Computed values

Calculations on an N atom (bonded to 1 Si at 1.77 Å and 3 Ga at 1.94 to 2.00 Å; bonded to the added Si; 1.5 Å into the GaN from the interface at the Ga face (0001) of GaN) at a Ga dangling bond (backed by three N) with Si in place of the Ga (charge +1; spin moment 1 μB; 0.8 Å into the GaN from the interface at the Ga face (0001) of GaN) in a stack of GaN capped with SiO2 on its polar surfaces with PBEsol ΔSCF on HSE06 geometries (remark: atoms' shifts narrowly missed their lab check; one small model of the interface) yield a N 1s binding energy shift due to initial-state effects, relative to the line averaged over the GaN interior before the defect is introduced of 0.44 eV and a ΔE_B(N 1s), final-state component, referred to the average line inside the GaN in the defect-free structure of 0.16 eV.